Computed values

[r²SCAN+SOC] tetragonal TaCuGe₂ (P4/nmm), neutral Cu(Ta) defect, relative to the pure elements, supercell of 32 atoms (remark: doubtful: it includes the strain energy of another functional's geometry): formation enthalpy = 2.25 eV